DFT results

Crystal; Space group; Method; Result
KPuBr5; C2/c, monoclinic; r2SCAN+U; calculated band gap 1.03 eV
CaLa2Pd4Ge3; P-4m2, tetragonal; DFT-r2SCAN; "electrons per atom (filled shells, La 5d) 2.0; band centre from the Fermi level (filled shells, La 5d) -2.35 eV; electrons per atom (filled shells, La 4f) 0.2; band centre from the Fermi level (filled shells, La 4f) -1.99 eV; electrons per atom (filled shells, Pd 4d) 9.3; band centre from the Fermi level (filled shells, Pd 4d) -3.45 eV"